First-principles data

crystal & space group & system & functional & result \\
\hline
Magnéli phase V$_4$O$_7$ & - & - & HSE06 hybrid DFT & largest atom-resolved magnetic moment 1.48 Bohr magnetons; volume magnetization μ$_{0M}$ 0.00 T; FM stabilisation energy against the most favourable competing order -3 meV per magnetic atom \\
Li2NiMn3O8 & P4332 & - & r2SCAN meta-GGA & K$_0$ 142 GPa \\
KCo$_2$ThN$_2$ & P4$_2$/mcm & elements: metals & r2SCAN meta-GGA & formation energy of the most stable exchange antisite pair 0.32 eV \\
VGaAl2 & I-4m2 & - & r²SCAN+rVV10 & K$_0$ 135 GPa \\